DFT results

Within optB88-vdW//rev-vdW-DF2, the decomposition of surface-bound CH3CH(CH3)CH3 to surface-bound CH3C(CH3)CH3 and hydrogen adatom on Ru(10-15) (remark: the same calculation in rev-vdW-DF2 missed its lab check) is found to have an activation barrier relative to the adsorbed reactant of 0.51 eV and an E_TS relative to the gas-phase reactant of -0.25 eV.

Within rev-vdW-DF2, Mo(cyclo-C(CH2CH2)CHCHCHCH)* → Mo* + cyclo-C(CH2CH2)CHCHCHCH* on Mo(110) (remark: this method missed its lab check; the barrier may be far too high, as the path may not begin at the reactant's lowest pose; DFT didn't follow the whole path) is found to have an activation barrier relative to the adsorbed reactant of 1.01 eV.